Simulation summary

- (110) Ga<sub>2</sub>S<sub>3</sub> surface (I4<sub>1</sub>/amd): r²SCAN (remark: perhaps lowered by a distortion) surface energy σ 0.26 J m-2
- V5Mn4Fe (R-3m), (11-20) surface: r²SCAN surface energy σ 2.28 J m-2
- Ta3WSi2 (Fmm2), (100) surface: r²SCAN surface energy σ 2.83 J m-2
- (31-1) Sc<sub>5</sub>O<sub>7</sub> surface (C2/m): r²SCAN+rVV10 surface energy σ 1.52 J m-2
- (100) La<sub>3</sub>Pd<sub>3</sub>Bi<sub>4</sub> surface (I-43d): r²SCAN+rVV10 surface energy σ 1.04 J m-2
- (001) YPd<sub>5</sub>Hg<sub>2</sub> surface (I4/mmm): LDA surface energy σ 1.47 J m-2
- (10-1) NaBa<sub>2</sub>SrCaB<sub>3</sub>N<sub>6</sub> surface (C2/m): r²SCAN (remark: may be polar) surface energy σ 1.04 J m-2
- (11-20) BaAg<sub>35</sub> surface (P-6m2): r²SCAN (remark: perhaps lowered by a distortion) surface energy σ 0.74 J m-2
- (10-10) PdCu<sub>2</sub>Be<sub>3</sub> surface (P-3m1): r²SCAN surface energy σ 1.95 J m-2
- TaB (Pnma), (110) surface: r²SCAN surface energy σ 3.61 J m-2
- Cs2UO4 (I4/mmm), (001) surface: r²SCAN+rVV10 surface energy σ 0.21 J m-2
- (110) GaAlO<sub>3</sub> surface (C2/c): r²SCAN surface energy σ 1.27 J m-2